*SiH3Cl → *SiH3 + *Cl over Cu(111) by harmonic transition-state theory on optB88-vdW//rev-vdW-DF2 (remark: the same calculation in rev-vdW-DF2 missed its lab check on barriers) → log10 of the forward rate constant in s⁻¹ (200 °C) 9.0, log10 of the forward rate constant in s⁻¹ (300 °C) 9.6, log10 of the forward rate constant in s⁻¹ (400 °C) 10.1, log10 of the backward rate constant in s⁻¹ (300 °C, per site at unit coverages) 4.5, log10 of the reaction probability per collision from the gas (300 °C) -4.1
reaction MoO2Br2* + Si* → MoO2Br* + SiBr* on Si-terminated tetragonal MoSi2(112) precovered with 12.1 O per nm², 1.24 nm² surface supercell by harmonic transition-state theory on r²SCAN+rVV10//rev-vdW-DF2 (remark: the same calculation in rev-vdW-DF2 missed its lab check on clean surfaces' barriers; the surface itself rearranges; the layer rearranges into a higher form than its reference, and a lower one may exist; it may split as it lands; the layer has a lower arrangement that the search missed; the barrier may be too high, as the path starts above the reactants' lowest state; the saddle has no imaginary mode on a rigid slab; may include a further rebuilding of the surface) → log10 of the forward rate constant in s⁻¹ (200 °C, per site at unit coverages) -21.5, log10 of the forward rate constant in s⁻¹ (300 °C, per site at unit coverages) -15.9, log10 of the forward rate constant in s⁻¹ (400 °C, per site at unit coverages) -12.0
SiH* → H* + Si* on CO-precovered Rh(111) (7.9 CO/nm²), 1.01 nm² surface supercell by harmonic transition-state theory on r²SCAN+rVV10//rev-vdW-DF2 (remark: the same calculation in rev-vdW-DF2 missed its lab check on clean surfaces' barriers; the barrier may be too high, as the path starts above the reactants' lowest state; the slab's lower magnetic state isn't used) → log10 of the forward rate constant in s⁻¹ (200 °C) 7.4, log10 of the forward rate constant in s⁻¹ (300 °C) 8.4, log10 of the forward rate constant in s⁻¹ (400 °C) 9.2, log10 of the backward rate constant in s⁻¹ (300 °C, per site at unit coverages) 9.7
reaction Ru(EtCp)2* → Ru(EtCp)* + (EtCp)* on Ru(0001) precovered with 0.6 (EtCp) per nm², 1.59 nm² surface supercell by harmonic transition-state theory on optB88-vdW//rev-vdW-DF2 (remark: the same calculation in rev-vdW-DF2 missed its lab check on clean surfaces' barriers; DFT didn't follow the whole path; may be too fast, as any rise to the separated fragments isn't counted) → log10 of the forward rate constant in s⁻¹ (200 °C) -1.0, log10 of the forward rate constant in s⁻¹ (300 °C) 1.4, log10 of the forward rate constant in s⁻¹ (400 °C) 3.1
*SiCl2 → *SiCl + *Cl over Mo(111) by harmonic transition-state theory on rev-vdW-DF2 (remark: this method missed its lab check on barriers; further bonds break past the saddle) → log10 of the forward rate constant in s⁻¹ (200 °C) 12.1, log10 of the forward rate constant in s⁻¹ (300 °C) 12.2, log10 of the forward rate constant in s⁻¹ (400 °C) 12.3, log10 of the backward rate constant in s⁻¹ (300 °C, per site at unit coverages) 0.7, log10 of the reaction probability per collision from the gas (300 °C) 0.0
the reaction Co(EtCp)2* → Co(cyclo[C(CHCH3)CHCHCHCH])(EtCp)* + H* on Co(0001) by harmonic transition-state theory on RPBE//rev-vdW-DF2 (remark: the reactant is unbound in this method, so this means little) → log10 of the forward rate constant in s⁻¹ (200 °C) 4.1, log10 of the forward rate constant in s⁻¹ (300 °C) 5.6, log10 of the forward rate constant in s⁻¹ (400 °C) 6.6
surface reaction SiBr2CH3_ads → CH3_ads + SiBr2_ads on TaSi2(10-12), Si termination by harmonic transition-state theory on optB88-vdW//rev-vdW-DF2 (remark: the same calculation in rev-vdW-DF2 missed its lab check on barriers) → log10 of the forward rate constant in s⁻¹ (200 °C) 2.7, log10 of the forward rate constant in s⁻¹ (300 °C) 4.4, log10 of the forward rate constant in s⁻¹ (400 °C) 5.6, log10 of the backward rate constant in s⁻¹ (300 °C, per site at unit coverages) 6.0
the reaction Ti(N(CH3)2)2(Cp)* → Ti(N(CH3)2)2* + (Cp)* on N/Ti-terminated TiN(100) by harmonic transition-state theory on rev-vdW-DF2 (remark: this method missed its lab check on barriers; DFT didn't follow the whole path) → log10 of the forward rate constant in s⁻¹ (200 °C) 2.5, log10 of the forward rate constant in s⁻¹ (300 °C) 4.6, log10 of the forward rate constant in s⁻¹ (400 °C) 6.0, log10 of the backward rate constant in s⁻¹ (300 °C, per site at unit coverages) 9.6